DFT results

rock-salt lanthanum antimonide (Fm3̄m), Hᵢ×, 32-atom cell by DFT-PBEsol → mean density of states in a window of roughly ±0.4 eV centred on EF 0.286 states/eV per atom